First-principles data

We ran r2SCAN on B on Si's site next to a vacancy of C in 4H-SiC (space group P63mc) (4H polytype, charge 0, Cs symmetry, local vibrational mode: the 2nd highest of 2, mostly of atoms other than the defect's B, in a phonon gap) (remark: its lab check passed, but had no case like this) and found that its harmonic vibrational frequency is 706 cm^-1, its harmonic vibrational frequency with the defect's ¹¹B replaced by ¹⁰B is 707 cm^-1 and its harmonic frequency with ¹³C replacing one ¹²C atom 1.65 Å from the defect's B is 699 cm^-1.
We ran r2SCAN+rVV10 on a gain peak (mostly the scissor of CH2 bonded to two C; the lower in wavenumber of 2 such) in the infrared difference spectrum (after less before, reacting groups only, field normal to the surface, 20 cm-1 line width) of the step O-H* + Ir(EtCp)(cod) → O-Ir(cod)* + EtCpH (cod = 1,5-cyclooctadiene) on alpha-cristobalite SiO2 (101) surface carrying 4.9 × 10¹⁴ single silanols/cm² (in-plane cell area of 1.6 nm²) (remark: such values missed their lab check in r2SCAN+rVV10; the product may have lower forms) and found that its harmonic frequency is 1452 cm^-1.
When the band of the twist of BH2 bonded to Si and Sn (mixed with the bend of SiH bonded to B, two Si and Sn; one mode per cell) at the reacting site after the step BH3(g) → BH2* + H* (at the two atoms of one dimer (bare Si and bare Sn)) on clean 2×1-reconstructed Si(001) surface (in-plane cell area of 2.4 nm²) is calculated with rev-vdW-DF2 (remark: the product may have lower forms), the harmonic frequency is 635 cm^-1.
We ran rev-vdW-DF2 on the band of the bend of IrH bonded to 9 Ir (2 modes per cell) at the reacting site after the step OH* → O* + H* (earlier: OH is adsorbed alone) on clean Ir(111) (in-plane cell area of 1.0 nm²) (remark: such values missed their lab check in r2SCAN+rVV10; the product may have lower forms) and found that its intensity-weighted centroid of the harmonic frequencies is 408 cm^-1.
When C on O's site next to La on Hf's site in monoclinic HfO2 (space group P21/c) (charge +3, at a 3-fold site of O, C1 symmetry, local vibrational mode: the highest of 3, mainly a stretch of O-C) is calculated with RPBE at r2SCAN's lattice (remark: its lab check passed, but had no case like this), the harmonic vibrational frequency is 1296 cm^-1.
We ran PBEsol on the band of the rock of CH3 bonded to Si (the highest in wavenumber of 3 such; 3 modes per cell) at the reacting site after the step SiMe3(NMe2) → SiMe3* + NMe2* on clean Ag(111) (in-plane cell area of 1.2 nm²) (remark: such values missed their lab check in r2SCAN+rVV10; the product may have lower forms) and found that its intensity-weighted centroid of the harmonic frequencies is 792 cm^-1.
When N at the O position adjacent to N at the O position in β-gallium(III) oxide (space group C2/m) (charge +2, at a 3-fold site of O, Ci symmetry, local vibrational mode: the only one, mainly a stretch of N-N) is calculated with r2SCAN (remark: its lab check passed, but had no case like this), the harmonic vibrational frequency is 1554 cm^-1 and the harmonic wavenumber ν̃ with both of the defect's nitrogen-14 atoms replaced by nitrogen-15 is 1501 cm^-1.
We ran PBEsol on the band of the rock of CH3 bonded to Si (mixed with the antisymmetric Si-C stretch of CH3 bonded to Si; bend of OH bonded to two Zr; the 3rd highest in wavenumber of 3 such; 2 modes per cell) at the reacting site after the step O-H* + SiMe3(NMe2) → O-SiMe3* + HNMe2 on hydroxylated monoclinic ZrO2(001), with 7.5 bridging OH per nm² (1.1 nm² cell) (remark: such values missed their lab check in r2SCAN+rVV10; the product may have lower forms) and found that its intensity-weighted centroid of the harmonic frequencies is 697 cm^-1.
We ran PBEsol at r2SCAN's lattice on N at the O position adjacent to N at the O position in cubic MgO (magnesia) (space group Fm-3m) (charge +3, C2v symmetry, local vibrational mode: the highest of 2, mainly a stretch of N-N) (remark: its lab check passed, but had no case like this) and found that its harmonic vibrational frequency is 1777 cm^-1.
When H at an interstitial site adjacent to H at an interstitial site in CuAu-I ordered In0.5Ga0.5As (space group P-4m2) (In and Ga in alternate (001) planes (the real alloy is mostly random), charge 0, Cs symmetry, local vibrational mode: the highest of 4, mainly a stretch of H-H) is calculated with RPBE at r2SCAN's lattice, the vibrational wavenumber in the harmonic approximation using a cell with 64 sites and a single k point is 4045 cm^-1.
When a F self-interstitial adjacent to Na at the Ca position in cubic CaF2 (calcium fluoride) (space group Fm-3m) (charge 0, Cs symmetry, local vibrational mode: the 2nd highest of 3, mainly a stretch of Ca-F) is calculated with r2SCAN (remark: the structure may be metastable in r2SCAN; the structure changed as it relaxed; may lie within the host's longitudinal optical band), the harmonic vibrational frequency is 462 cm^-1 and the vibrational wavenumber in the harmonic approximation using a cell with 72 sites and a single k point is 466 cm^-1.
When a C self-interstitial adjacent to a substitutional Al impurity in cubic diamond (carbon) (charge -2, Cs symmetry, local vibrational mode: the 3rd highest of 5 found about its light atoms, mostly of atoms other than the defect's C) is calculated with RPBE at r2SCAN's lattice (remark: the defect has a further local mode, which wasn't calculated), the harmonic vibrational frequency is 1489 cm^-1.
We ran rev-vdW-DF2 on the band of the umbrella of CH3 bonded to In and Mo (one mode per cell) at the reacting site after the step InMe3 → InMe2* + Me* on bare Mo(110) (1.1 nm² cell) (remark: such values missed their lab check in r2SCAN+rVV10; the product may have lower forms) and found that its harmonic frequency is 1118 cm^-1.
When F at an interstitial site adjacent to Sn at the Ge position in zinc-blende Si0.5Ge0.5 (an ordered alloy, charge +1, C1 but nearly Cs symmetry, local vibrational mode: the highest of 5 found about its light atoms, mainly a stretch of Si-F) is calculated with RPBE at r2SCAN's lattice (remark: the defect has a further local mode, which wasn't calculated), the vibrational wavenumber in the harmonic approximation using a cell with 64 sites and a single k point is 646 cm^-1.
We ran r2SCAN+rVV10 on the band of the Al-O stretch of OH bonded to two Al (the higher in wavenumber of 2 such; one mode per cell) at the reacting site after the step O-SiMe3* + TiCl4 → O-TiCl3* + SiMe3Cl (earlier: SiMe3(NMe2) binds at O-H and loses NMe2 as HNMe2) on hydroxylated (0001) surface of α-Al2O3 at a bridging OH coverage of 15.3 nm⁻² (in-plane cell area of 1.4 nm²) (remark: such values missed their lab check in r2SCAN+rVV10; the product may have lower forms; less sure, as it couples to atoms that were held) and found that its harmonic frequency is 693 cm^-1.
When the band of the O-H stretch of weakly hydrogen-bonded OH bonded to Al (one mode per cell) at the reacting site after the step O-H* + HfCl4 → O-HfCl3* + HCl on AlN(10-10) passivated with one OH group on every outermost Al and one H atom on every outermost N (in-plane cell area of 0.9 nm²) is calculated with HSE06-D3(BJ) (remark: the product may have lower forms), the harmonic frequency is 3885 cm^-1.